Ni4Pt (I4/m), +2.4% (001) biaxial strain, out-of-plane dimension fixed; PBEsol; DOS near EF (about ±0.2 eV): 1.601 states/eV per atom; electron spin polarization in an energy window around EF: -75.11 %; maximum local spin moment: 0.659 Bohr magnetons; MAE per atom (> 0 for easy axis): -0.307 meV atom⁻¹; MAE per unit volume (positive for easy-axis anisotropy): -4.123 MJ/m³; orbital magnetic moment of the most magnetic element: 0.030 Bohr magnetons
Ca2TaPt4Si3 (P-4m2); optB88-vdW; calculated bandgap energy: 0.00 eV
BaLaMn2S5 (P4/mmm), -0.75% biaxial strain in the (001) plane; MACE-MPA-0 (machine-learned potential); cell volume per atom: 22.9 Å3/atom
cubic LaAlO3 (Pm-3m), +2% biaxial strain in the (001) plane; PBEsol; strain energy Es: 10.12 meV atom⁻¹; average of the two in-plane principal stresses (tension taken as positive): 7.308 GPa